Task: estimate the r2SCAN+rVV10 result for a 4-atom Pt cluster on the bare α-Al2O3(0001) surface (energetically preferred 3D or upright adsorption geometry).
Answer: shortest Pt-Pt distance in the cluster 2.39 angstrom, d_min(O_surf) 2.11 angstrom, net Bader charge of the cluster -0.52 e, Σm_Hirshfeld over the cluster atoms (spin only) 1.7 μB and adhesion energy from a single-point free-cluster reference at the supported geometry (positive if bound) 5.70 eV

Q: What does binary-encounter-Bethe (BEB) theory on Hartree-Fock orbitals with an ωB97M-V threshold give for gaseous AlCl3(thf) (name: trichloro(tetrahydrofuran)aluminium) (remark: not checked against measurements)?
A: The 12 eV total electron ionisation (EI) cross-section is 0.171 Å², the 15 eV total electron ionisation (EI) cross-section is 2.23 Å², the 20 eV total electron ionisation (EI) cross-section is 7.13 Å², the 30 eV total electron ionisation (EI) cross-section is 14.3 Å², the 50 eV total electron ionisation (EI) cross-section is 20.5 Å² and the 70 eV total electron ionisation (EI) cross-section is 21.9 Å².